DFT results

VPd₉Sn₂ (P4/mmm), Si replacing Sn, 1 in 4 by hybrid DFT (HSE06) (remark: doubtful) => substitution energy 0.8 eV